DFT results

Within PET-OMAD-S (machine-learned potential), MgBC (space group P-6m2, hexagonal) is found to have an E_f of -0.02 eV/atom.